{"compound": "disilicon tritelluride (Si2Te3)", "system": "substitutional Al impurity at the Si site (4-fold site) in a sheet, 1 of 16 replaced", "method": "WC", "vacuum work function [eV]": 4.69}
{"compound": "TaNb2W6Al3", "space_group": "Immm", "method": "PBEsol", "B_0 [GPa]": 227}
{"compound": "Al3InP3Sb", "space_group": "R3m", "method": "PBEsol", "directionally averaged hole effective mass (harmonic mean) [m0]": 0.261, "polycrystalline shear modulus in the Voigt-Reuss-Hill approximation [GPa]": 36.65, "VRH Young's modulus [GPa]": 93.72, "elastic constant C11 [GPa]": 125.8, "elastic constant C12 [GPa]": 45.34}
{"compound": "Cd3ZnS4", "space_group": "Pm", "system": "neutral S vacancy (site 6 of 8), 32-atom cell", "method": "HSE06", "computed widest gap in the density of states around E_F [eV]": 2.245, "computed ε(lowest unoccupied) − ε(highest occupied) [eV]": 2.245}